Task: estimate the LAK on r²SCAN geometries result for an O atom (bonded to 2 Ga and 1 Zn; 2.80 Å from the defect) at interstitial H (charge -1; as a hydroxyl; nearest metals Zn at 2.4 Å, Ga at 2.4 Å, Ga at 2.8 Å, Ga at 3.4 Å and Ga at 3.6 Å) in a-InGaZnO$_{4}$ model prepared by cooling at 270 K/ps (remark: such values missed their lab check; a learned potential made the glass; metals trap two of the electrons, and in HSE06 such forms are almost never as stable as charge +1; includes a lasting rearrangement of the glass).
Answer: C_Q (e²qQ/h) of ¹⁷O 4.56 MHz